DFT results

beta-SiC, substitutional Cl on the C site (Cl_{C}), 3C polytype, charge +2, spin 1/2, about Td symmetry, nucleus: C with 4 Si at 1.88 to 1.89 Å, 3.27 Å from the atom with the most spin, mean of 12 alike; HSE (remark: the cell is far too small for this state); A_iso(¹³C) 2.80 MHz; dipolar part of the ¹³C hyperfine interaction, (A∥ − A_iso)/2 -0.02 MHz; Voronoi atomic spin population ρ 0.003 electrons; atomic p spin population ρp (PAW sphere) -0.001 electrons
C (Fd-3m), O on C's site next to a vacancy of C, charge -2, spin 1, about Cs symmetry, nucleus: C with 3 C at 1.49 to 1.50 Å, 2.69 Å from the atom with the most spin, mean of 2 alike; PBEsol on HSE06 geometries; A_iso(¹³C) 116 MHz; dipolar part of the ¹³C hyperfine interaction, (A∥ − A_iso)/2 24.5 MHz; Voronoi atomic spin population ρ 0.469 electrons